| Crystal | Space group | Case | Theory | Remark | Result |
|---|---|---|---|---|---|
| 4H-carborundum | P6_3mc | boron substituting for carbon paired with beryllium substituting for silicon, lowest-energy configuration for each charge state | hybrid DFT (HSE06) | the pair may not be bound; not checked against measurements | ΔE_form at ε_vol = -1.5% (hydrostatic), q = -3, EF at VBM 102 meV; ΔE_form at ε_vol = +1.5% (hydrostatic), q = -3, EF at VBM -107 meV; ΔE_form (+2% biaxial strain, (001) plane, q = -3, EF at VBM) -568 meV; change in defect formation energy at -1% strain under uniaxial stress along [100] for charge state -3, most favorable orientation, Fermi level at the VBM -155 meV; change in defect formation energy at +1% strain under uniaxial stress along [100] for charge state -3, most favorable orientation, Fermi level at the VBM -166 meV |
| ordered Hf0.5Zr0.5O2 | Pc | nitrogen substituting for oxygen paired with yttrium substituting for zirconium, ordered alloy, ground-state structure in each charge state | hybrid DFT (HSE06) | the supercell may bias an open shell's anisotropy; not checked against measurements | ΔE_form at ε_vol = -1.5% (hydrostatic), q = +1, EF at VBM 230 meV; ΔE_form at ε_vol = +1.5% (hydrostatic), q = +1, EF at VBM -227 meV; ΔE_form (-2% biaxial strain, (001) plane, q = +1, EF at VBM) 399 meV; ΔE_form (+2% biaxial strain, (001) plane, q = +1, EF at VBM) -375 meV; change in defect formation energy at -1% strain under uniaxial stress along [100], charge state +1, Fermi level at the VBM 16 meV; change in defect formation energy at +1% strain under uniaxial stress along [100], charge state +1, Fermi level at the VBM -16 meV |
| polar orthorhombic hafnium dioxide | Pca2_1 | nitrogen substituting for oxygen paired with strontium substituting for hafnium, lowest-energy configuration for each charge state | hybrid DFT (HSE06) | not checked against measurements | ΔE_form at ε_vol = -1.5% (hydrostatic), q = -1, EF at VBM 290 meV; ΔE_form at ε_vol = +1.5% (hydrostatic), q = -1, EF at VBM -281 meV; ΔE_form (-2% biaxial strain, (001) plane, q = -1, EF at VBM) 368 meV; ΔE_form (+2% biaxial strain, (001) plane, q = -1, EF at VBM) -368 meV; change in defect formation energy at -1% strain under uniaxial stress along [100], charge state -1, Fermi level at the VBM 74 meV; change in defect formation energy at +1% strain under uniaxial stress along [100], charge state -1, Fermi level at the VBM -72 meV |
| baddeleyite (zirconium oxide) | - | nitrogen substituting for oxygen paired with nitrogen substituting for oxygen, lowest-energy configuration for each charge state | hybrid DFT (HSE06) | the supercell may bias an open shell's anisotropy; not checked against measurements | ΔE_form at ε_vol = -1.5% (hydrostatic), q = +3, EF at VBM 76 meV; ΔE_form at ε_vol = +1.5% (hydrostatic), q = +3, EF at VBM -133 meV; ΔE_form (-2% biaxial strain, (001) plane, q = +3, EF at VBM) -127 meV; ΔE_form (+2% biaxial strain, (001) plane, q = +3, EF at VBM) -86 meV; change in defect formation energy at -1% strain under uniaxial stress along [100], charge state +3, Fermi level at the VBM -36 meV; change in defect formation energy at +1% strain under uniaxial stress along [100], charge state +3, Fermi level at the VBM 20 meV |
| β-gallia | C2/m | nitrogen substituting for oxygen paired with zirconium substituting for gallium, lowest-energy configuration for each charge state | hybrid DFT (HSE06) | not checked against measurements | formation energy change ΔE_form of the defect in charge state 0 for a -1.5% hydrostatic change in cell volume 187 meV; formation energy change ΔE_form of the defect in charge state 0 for a +1.5% hydrostatic change in cell volume -182 meV; strain-induced shift in formation energy under -2% in-plane biaxial strain on (001), charge state q = 0 375 meV; strain-induced shift in formation energy under +2% in-plane biaxial strain on (001), charge state q = 0 -359 meV; formation energy change ΔE_form of the defect in charge state 0 (uniaxial stress ∥ [100], -1% strain) 45 meV; formation energy change ΔE_form of the defect in charge state 0 (uniaxial stress ∥ [100], +1% strain) -42 meV |
| zincblende zinc(II) sulfide | F-43m | aluminum substituting for zinc paired with a sulfur vacancy defect, lowest-energy configuration for each charge state | hybrid DFT (HSE06) | the pair may not be bound; not checked against measurements | ΔE_form at ε_vol = -1.5% (hydrostatic), q = +1, EF at VBM -53 meV; ΔE_form at ε_vol = +1.5% (hydrostatic), q = +1, EF at VBM 38 meV; strain-induced change in formation energy of the defect in charge state +1 with the Fermi level at the valence band maximum, most favourable orientation, (001) biaxial strain of -2% -102 meV; strain-induced change in formation energy of the defect in charge state +1 with the Fermi level at the valence band maximum, most favourable orientation, (001) biaxial strain of +2% 81 meV; change in defect formation energy at -1% strain under uniaxial stress along [110] for charge state +1, most favorable orientation, Fermi level at the VBM -30 meV; change in defect formation energy at +1% strain under uniaxial stress along [110] for charge state +1, most favorable orientation, Fermi level at the VBM 17 meV |
| α-quartz silicon dioxide | - | carbon substituting for silicon paired with magnesium substituting for silicon, lowest-energy configuration for each charge state | hybrid DFT (HSE06) | the supercell may bias an open shell's anisotropy; not checked against measurements | ΔE_form at ε_vol = -1.5% (hydrostatic), q = -1, EF at VBM 46 meV; ΔE_form at ε_vol = +1.5% (hydrostatic), q = -1, EF at VBM -49 meV; ΔE_form (-2% biaxial strain, (001) plane, q = -1, EF at VBM) 150 meV; ΔE_form (+2% biaxial strain, (001) plane, q = -1, EF at VBM) -194 meV; change in defect formation energy at -1% strain under uniaxial stress along [100] for charge state -1, most favorable orientation, Fermi level at the VBM 16 meV; change in defect formation energy at +1% strain under uniaxial stress along [100] for charge state -1, most favorable orientation, Fermi level at the VBM -73 meV |
| hexagonal lanthanum(III) oxide | - | hafnium substituting for lanthanum paired with an oxygen self-interstitial, lowest-energy configuration for each charge state | hybrid DFT (HSE06) | not checked against measurements | ΔE_form at ε_vol = -1.5% (hydrostatic), q = -1, EF at VBM 81 meV; ΔE_form at ε_vol = +1.5% (hydrostatic), q = -1, EF at VBM -80 meV; ΔE_form (-2% biaxial strain, (001) plane, q = -1, EF at VBM) -212 meV; ΔE_form (+2% biaxial strain, (001) plane, q = -1, EF at VBM) 52 meV; change in defect formation energy at -1% strain under uniaxial stress along [100] for charge state -1, most favorable orientation, Fermi level at the VBM -53 meV; change in defect formation energy at +1% strain under uniaxial stress along [100] for charge state -1, most favorable orientation, Fermi level at the VBM -7 meV |
| zinc(II) oxide | - | sodium substituting for zinc paired with silicon substituting for zinc, lowest-energy configuration for each charge state | hybrid DFT (HSE06) | not checked against measurements | ΔE_form at ε_vol = -1.5% (hydrostatic), q = +1, EF at VBM 41 meV; ΔE_form at ε_vol = +1.5% (hydrostatic), q = +1, EF at VBM -49 meV; ΔE_form (-2% biaxial strain, (001) plane, q = +1, EF at VBM) 120 meV; ΔE_form (+2% biaxial strain, (001) plane, q = +1, EF at VBM) -165 meV; change in defect formation energy at -1% strain under uniaxial stress along [100] for charge state +1, most favorable orientation, Fermi level at the VBM 25 meV; change in defect formation energy at +1% strain under uniaxial stress along [100] for charge state +1, most favorable orientation, Fermi level at the VBM -20 meV |
| bixbyite In2O3 | Ia-3 | Sn on In's site next to interstitial F, in its lowest form at each charge | hybrid DFT (HSE06) | not checked against measurements | formation energy change ΔE_form of the defect in charge state 0 for a -1.5% hydrostatic change in cell volume 66 meV; formation energy change ΔE_form of the defect in charge state 0 for a +1.5% hydrostatic change in cell volume -64 meV; ΔEf at -2% biaxial strain in the (001) plane, lowest-energy defect orientation, q = 0 107 meV; ΔEf at +2% biaxial strain in the (001) plane, lowest-energy defect orientation, q = 0 -77 meV; strain-induced shift in formation energy for the lowest-energy defect orientation, uniaxial stress along [110], -1% strain, q = 0 -18 meV; strain-induced shift in formation energy for the lowest-energy defect orientation, uniaxial stress along [110], +1% strain, q = 0 -47 meV |
| sapphire (aluminium oxide) | - | germanium substituting for aluminum paired with an aluminum vacancy defect, lowest-energy configuration for each charge state | hybrid DFT (HSE06) | the supercell may bias an open shell's anisotropy; not checked against measurements | ΔE_form at ε_vol = -1.5% (hydrostatic), q = -1, EF at VBM 97 meV; ΔE_form at ε_vol = +1.5% (hydrostatic), q = -1, EF at VBM -110 meV; ΔE_form (-2% biaxial strain, (001) plane, q = -1, EF at VBM) -34 meV; ΔE_form (+2% biaxial strain, (001) plane, q = -1, EF at VBM) -296 meV; change in defect formation energy at -1% strain under uniaxial stress along [100] for charge state -1, most favorable orientation, Fermi level at the VBM -13 meV; change in defect formation energy at +1% strain under uniaxial stress along [100] for charge state -1, most favorable orientation, Fermi level at the VBM -60 meV |
| alpha-quartz germanium oxide | - | fluorine substituting for oxygen paired with yttrium substituting for germanium, lowest-energy configuration for each charge state | hybrid DFT (HSE06) | not checked against measurements | formation energy change ΔE_form of the defect in charge state 0 for a -1.5% hydrostatic change in cell volume 80 meV; formation energy change ΔE_form of the defect in charge state 0 for a +1.5% hydrostatic change in cell volume -85 meV; strain-induced shift in formation energy under -2% in-plane biaxial strain on (001), charge state q = 0 140 meV; strain-induced shift in formation energy under +2% in-plane biaxial strain on (001), charge state q = 0 -180 meV; strain-induced shift in formation energy for the lowest-energy defect orientation, uniaxial stress along [100], -1% strain, q = 0 -10 meV; strain-induced shift in formation energy for the lowest-energy defect orientation, uniaxial stress along [100], +1% strain, q = 0 -61 meV |